| Formula | Case | Functional | Remark | Mean phonon-defect scattering rate from the force-constant change alone (2 THz) [ns⁻¹] | Mean phonon-defect scattering rate from the force-constant change alone (3 THz) [ns⁻¹] | Mean phonon-defect scattering rate from the force-constant change alone (4 THz) [ns⁻¹] | Mean phonon-defect scattering rate from the force-constant change alone (6 THz) [ns⁻¹] | Mean phonon-defect scattering rate from the force-constant change alone (8 THz) [ns⁻¹] | Mean phonon-defect scattering rate from the force-constant change alone (12 THz) [ns⁻¹] |
|---|---|---|---|---|---|---|---|---|---|
| 3C-SiC | interstitial iron, 1×10^20 uncharged defects per cm³, each with 2 unpaired electrons | HSE06 (partly with r²SCAN force constants) + T-matrix and Boltzmann transport | the same calculation in r2SCAN missed its lab check; leaves out scattering by the defect's spin or reorientation; from a small supercell, whose images affect the defect strongly | 0.24 | 1.5 | 6.7 | 94 | 120 | 120 |